First-principles data

## cubic SrCaDySbO6 in F-43m
GGA-PBE results
calculated E_gap: 0.00 eV

## tetragonal Mn2FeCo in P4/mmm
optB88-vdW results
calculated E_gap: 0.00 eV

## GeSn2N4 in P21/m, +5.4% shear strain between [100] and [010]
r²SCANh results
calculated E_gap: 1.74 eV

## GaP in P63mc, on the lattice of InP
HSE03 results
calculated E_gap: 0.38 eV
observed: unstrained GaP (zincblende, F-43m): band gap 2.25 eV (300 K)